First-principles data

Compound; Space group; Case; Method; Remark; Result; expt.
Al3InMg2O8; No. 12; neutral aluminum vacancy defect (4-fold site), 28-atom cell; B3PW91; -; "calculated largest E_g near the Fermi energy 2.368 eV; calculated energy gap between occupied and unoccupied states 0.000 eV; total spin moment per cell 3 μB; maximum site-projected spin moment 0.712 μB"; -
Cd7HgSe8; No. 156; sulfur dopant on a selenium site (site 4 of 8), 1 in 24; HSE06 hybrid DFT; -; "calculated largest E_g near the Fermi energy 1.195 eV; calculated energy gap between occupied and unoccupied states 1.195 eV"; -
tellurium tetrabromide; No. 2; neutral interstitial lithium atom, 30-atom cell; r²SCAN+D3(BJ); -; "calculated largest E_g near the Fermi energy 1.158 eV; calculated energy gap between occupied and unoccupied states 0.680 eV"; -
Li3Ni2O6Sb; No. 12; neutral nickel vacancy defect, 36-atom cell; HSE06 hybrid DFT; doubtful; calculated largest E_g near the Fermi energy 1.200 eV; -
LaMg2N4Nb; No. 31; -; HSE06 hybrid DFT; -; "calculated largest E_g near the Fermi energy 3.536 eV; calculated energy gap between occupied and unoccupied states 3.536 eV"; -
Nb3Sb2Te5; No. 217; -; DD-RSH-CAM; -; "calculated largest E_g near the Fermi energy 1.133 eV; calculated energy gap between occupied and unoccupied states 1.133 eV"; -
α-cristobalite germanium dioxide; No. 92; gallium dopant on a germanium site, 1 in 8; r²SCAN+rVV10; -; "calculated largest E_g near the Fermi energy 3.870 eV; calculated energy gap between occupied and unoccupied states 0.042 eV"; undoped GeO2 (amorphous): optical gap = 5.63 eV
Al3N7Sc4; No. 12; -; DFT (PBEsol); -; "calculated largest E_g near the Fermi energy 0.586 eV; calculated energy gap between occupied and unoccupied states 0.586 eV"; -
X2-scandium oxyorthosilicate; -; neutral interstitial silicon, 32-atom cell; GW (G0W0@PBEsol); doubtful; calculated largest E_g near the Fermi energy 3.020 eV; -
HgZnSe2; Pmn21; neutral Se vacancy (next to 3 Hg and 1 Zn), 32-atom cell; DFT (PBEsol); -; "calculated largest E_g near the Fermi energy 0.858 eV; calculated energy gap between occupied and unoccupied states 0.858 eV"; -
Al6Ge5; No. 167; bismuth dopant on an aluminum site, 1 in 24; r²SCANh; doubtful; "calculated largest E_g near the Fermi energy 0.415 eV; calculated energy gap between occupied and unoccupied states 0.415 eV"; -
dreyerite (bismuth vanadate); -; tungsten dopant on a vanadium site, 1 in 6; PBEsol+U; -; "calculated largest E_g near the Fermi energy 2.362 eV; calculated energy gap between occupied and unoccupied states 0.000 eV"; -
chalcopyrite CuInS2; I-42d; Ti substituting for Cu, 25% Ti; B3LYP; doubtful: the cell isn't fully relaxed; "calculated largest E_g near the Fermi energy 0.327 eV; calculated energy gap between occupied and unoccupied states 0.000 eV; total spin moment per cell 2 μB; maximum site-projected spin moment 1.519 μB"; undoped CuInS2 (I-42d): band gap = 1.57 eV
KNa2AsS4; I-42m; -; DD-PBE0; -; "calculated largest E_g near the Fermi energy 4.125 eV; calculated energy gap between occupied and unoccupied states 4.125 eV"; -
La2PbI2; P-3m1; neutral Pb vacancy, 35-atom cell; r²SCAN+rVV10; -; "calculated largest E_g near the Fermi energy 0.277 eV; calculated energy gap between occupied and unoccupied states 0.000 eV"; -
Al3As3In2P2; No. 8; silicon dopant on a phosphorus site (next to 4 Al), 1 in 6; r2SCAN meta-GGA; -; "calculated largest E_g near the Fermi energy 1.280 eV; calculated energy gap between occupied and unoccupied states 0.000 eV"; -
MgS4SnTl2; No. 121; gallium dopant on a tin site, 1 in 4; DFT (PBEsol); -; "calculated largest E_g near the Fermi energy 0.535 eV; calculated energy gap between occupied and unoccupied states 0.000 eV"; -
KLa2O6Ta; No. 12; fluorine dopant on an oxygen site (site 1 of 4), 1 in 24; r²SCAN0; -; "calculated largest E_g near the Fermi energy 4.214 eV; calculated energy gap between occupied and unoccupied states 1.981 eV; total spin moment per cell 1 μB; maximum site-projected spin moment 0.050 μB"; -
Ca6S5; No. 12; nitrogen dopant on a sulfur site (site 3 of 3), 1 in 15; HSE06 hybrid DFT; -; "calculated largest E_g near the Fermi energy 1.147 eV; calculated energy gap between occupied and unoccupied states 0.000 eV; total spin moment per cell 1 μB; maximum site-projected spin moment 0.013 μB"; -
NaLiZnO2; C2/m; -; HSE06 hybrid DFT; -; "calculated largest E_g near the Fermi energy 3.427 eV; calculated energy gap between occupied and unoccupied states 3.427 eV"; -
Pt2S7SeSn2; No. 6; -; B1WC; -; "calculated largest E_g near the Fermi energy 1.770 eV; calculated energy gap between occupied and unoccupied states 1.770 eV"; -
Be16PO15; Cm; -; r²SCAN0; -; "calculated largest E_g near the Fermi energy 4.278 eV; calculated energy gap between occupied and unoccupied states 3.071 eV; maximum site-projected spin moment 0.360 μB"; -
GeHg2P4Si; No. 82; -; DFT (PBEsol); -; "calculated largest E_g near the Fermi energy 0.622 eV; calculated energy gap between occupied and unoccupied states 0.622 eV"; -
Rb4K2Fe2O5; Cm; In substituting for Fe (site 1 of 2), 1 in 4; HSE06 hybrid DFT; -; "calculated largest E_g near the Fermi energy 0.949 eV; calculated energy gap between occupied and unoccupied states 0.949 eV; total spin moment per cell 3 μB; maximum site-projected spin moment 3.405 μB"; -